With DFT (PBEsol), we obtain for MoWNbSi$_{6}$ [Fmm2, No. 42] a mean atomic volume of 13.7 Å^3/atom.
Calculations on Sn$_{2}$Cu$_{2}$AuAg$_{3}$ [Amm2, No. 38] with DFT (PBEsol) yield a bulk resistivity at room temperature of 14.1 micro-ohm cm.
Calculations on ordered Cd$_{0.5}$Hg$_{0.5}$S [P3m1, No. 156] with DFT (PBEsol) (remark: doubtful: the gap is so narrow that the bands may be crossed or inverted) yield a calculated band gap E$_{g}$ of 0.12 eV.
Calculations on Al$_{2}$Ni$_{3}$Mo [P4/mmm, No. 123] with BEEF-vdW yield a calculated band gap E$_{g}$ of 0.00 eV.